Simulation summary

formula; symmetry; theory; result
Zr4Zn2In5; P2/m, #10; DFT-r2SCAN; "Zr 4d partial density of states at the Fermi level per eV per Zr atom 0.54; Zn 3d partial density of states at the Fermi level per eV per Zn atom 0.011; In 5s partial density of states at the Fermi level per eV per In atom 0.007; In 5p partial density of states at the Fermi level per eV per In atom 0.13"
Ca3Zn2Si4; C2/m; DFT-r2SCAN; "Ca 3d partial density of states at the Fermi level per eV per Ca atom 0.32; Zn 3d partial density of states at the Fermi level per eV per Zn atom 0.005; Si 3p partial density of states at the Fermi level per eV per Si atom 0.14"
SrMn2Ge2; I4/mmm, #139; DFT-r2SCAN; "Sr 4d partial density of states at the Fermi level per eV per Sr atom 0.11; Mn 3d partial density of states at the Fermi level per eV per Mn atom 0.23; Ge 4s partial density of states at the Fermi level per eV per Ge atom 0.011; Ge 4p partial density of states at the Fermi level per eV per Ge atom 0.11"
YCo2B2; C2/c, #15; DFT-r2SCAN; "Y 4d partial density of states at the Fermi level per eV per Y atom 0.18; Co 3d partial density of states at the Fermi level per eV per Co atom 0.35; B 2p partial density of states at the Fermi level per eV per B atom 0.11"
MgMoRu2; Fm-3m, #225; DFT-r2SCAN; "Mo 4d partial density of states at the Fermi level per eV per Mo atom 0.23; Ru 4d partial density of states at the Fermi level per eV per Ru atom 0.14"
Sc3CuSe; C2/m, #12; DFT-r2SCAN; "Sc 3d partial density of states at the Fermi level per eV per Sc atom 0.66; Cu 3d partial density of states at the Fermi level per eV per Cu atom 0.077; Se 4p partial density of states at the Fermi level per eV per Se atom 0.032"
BaLa2Zn6; P6/mmm, #191; DFT-r2SCAN; "Ba 5d partial density of states at the Fermi level per eV per Ba atom 0.96; La 5d partial density of states at the Fermi level per eV per La atom 1.63; La 4f partial density of states at the Fermi level per eV per La atom 0.15; Zn 3d partial density of states at the Fermi level per eV per Zn atom 0.010"
Sc3ZnN; Cmmm, #65; DFT-r2SCAN; "Sc 3d partial density of states at the Fermi level per eV per Sc atom 0.54; Zn 3d partial density of states at the Fermi level per eV per Zn atom 0.008; N 2p partial density of states at the Fermi level per eV per N atom 0.016"
Y5CuS4; C2/m, #12; DFT-r2SCAN; "Y 4d partial density of states at the Fermi level per eV per Y atom 0.64; Cu 3d partial density of states at the Fermi level per eV per Cu atom 0.085; S 3p partial density of states at the Fermi level per eV per S atom 0.075"
Fr2NaYbAt6; Fm-3m, #225; r²SCAN+rVV10; "Yb 5d partial density of states at the Fermi level per eV per Yb atom 0.013; Yb 4f partial density of states at the Fermi level per eV per Yb atom 3.68; At 6p partial density of states at the Fermi level per eV per At atom 0.93"
Y3Fe2Ga9; Immm; DFT-r2SCAN; "Y 4d partial density of states at the Fermi level per eV per Y atom 0.42; Fe 3d partial density of states at the Fermi level per eV per Fe atom 0.64; Ga 4s partial density of states at the Fermi level per eV per Ga atom 0.025; Ga 4p partial density of states at the Fermi level per eV per Ga atom 0.15"
LaNiPtSb2; P4/nmm, #129; DFT-r2SCAN; "La 5d partial density of states at the Fermi level per eV per La atom 0.36; La 4f partial density of states at the Fermi level per eV per La atom 0.089; Ni 3d partial density of states at the Fermi level per eV per Ni atom 0.30; Pt 5d partial density of states at the Fermi level per eV per Pt atom 0.30; Sb 5s partial density of states at the Fermi level per eV per Sb atom 0.029; Sb 5p partial density of states at the Fermi level per eV per Sb atom 0.25"
Y4BCl5; C2/m, #12; r²SCAN+rVV10; "Y 4d partial density of states at the Fermi level per eV per Y atom 0.77; B 2p partial density of states at the Fermi level per eV per B atom 0.085; Cl 3p partial density of states at the Fermi level per eV per Cl atom 0.036"
ZrCu4Ga; F-43m, #216; DFT-r2SCAN; "Zr 4d partial density of states at the Fermi level per eV per Zr atom 1.71; Cu 3d partial density of states at the Fermi level per eV per Cu atom 0.14; Ga 4s partial density of states at the Fermi level per eV per Ga atom 0.067; Ga 4p partial density of states at the Fermi level per eV per Ga atom 0.15"
Mg2Pd6Te; P-62m, #189; DFT-r2SCAN; "Pd 4d partial density of states at the Fermi level per eV per Pd atom 0.21; Te 5s partial density of states at the Fermi level per eV per Te atom 0.058; Te 5p partial density of states at the Fermi level per eV per Te atom 0.33"
Tb3Co3Ga; Cmcm, #63; DFT-r2SCAN; "Tb 5d partial density of states at the Fermi level per eV per Tb atom 0.46; Co 3d partial density of states at the Fermi level per eV per Co atom 0.48; Ga 4s partial density of states at the Fermi level per eV per Ga atom 0.021; Ga 4p partial density of states at the Fermi level per eV per Ga atom 0.45"
La8As4Se3; C2/m, #12; r²SCAN+rVV10; "La 5d partial density of states at the Fermi level per eV per La atom 0.74; La 4f partial density of states at the Fermi level per eV per La atom 0.092; As 4s partial density of states at the Fermi level per eV per As atom 0.003; As 4p partial density of states at the Fermi level per eV per As atom 0.075; Se 4p partial density of states at the Fermi level per eV per Se atom 0.054"
RuTa3Se8; Imm2, #44; r²SCAN+rVV10; "Ru 4d partial density of states at the Fermi level per eV per Ru atom 0.61; Ta 5d partial density of states at the Fermi level per eV per Ta atom 0.62; Se 4p partial density of states at the Fermi level per eV per Se atom 0.12"
Sc8C3O; R-3m; DFT-r2SCAN; "Sc 3d partial density of states at the Fermi level per eV per Sc atom 0.68; C 2p partial density of states at the Fermi level per eV per C atom 0.038; O 2p partial density of states at the Fermi level per eV per O atom 0.011"
AuTeSe; P3m1, #156; r²SCAN+rVV10; "Au 5d partial density of states at the Fermi level per eV per Au atom 0.19; Te 5s partial density of states at the Fermi level per eV per Te atom 0.016; Te 5p partial density of states at the Fermi level per eV per Te atom 0.60; Se 4p partial density of states at the Fermi level per eV per Se atom 0.36"
B20 NiSi; P213; DFT-r2SCAN; "Ni 3d partial density of states at the Fermi level per eV per Ni atom 0.34; Si 3p partial density of states at the Fermi level per eV per Si atom 0.13"
Y4RuAg3; P4/mmm, #123; DFT-r2SCAN; "Y 4d partial density of states at the Fermi level per eV per Y atom 0.78; Ru 4d partial density of states at the Fermi level per eV per Ru atom 0.44; Ag 4d partial density of states at the Fermi level per eV per Ag atom 0.068"
Ba5PtAg2O; Cmc21, #36; DFT-r2SCAN; "Ba 5d partial density of states at the Fermi level per eV per Ba atom 0.59; Pt 5d partial density of states at the Fermi level per eV per Pt atom 0.050; Ag 4d partial density of states at the Fermi level per eV per Ag atom 0.014; O 2p partial density of states at the Fermi level per eV per O atom 0.056"
Ba2Zn4In3Al; P-4m2, #115; DFT-r2SCAN; "Ba 5d partial density of states at the Fermi level per eV per Ba atom 0.59; Zn 3d partial density of states at the Fermi level per eV per Zn atom 0.011; In 5s partial density of states at the Fermi level per eV per In atom 0.040; In 5p partial density of states at the Fermi level per eV per In atom 0.55; Al 3p partial density of states at the Fermi level per eV per Al atom 0.43"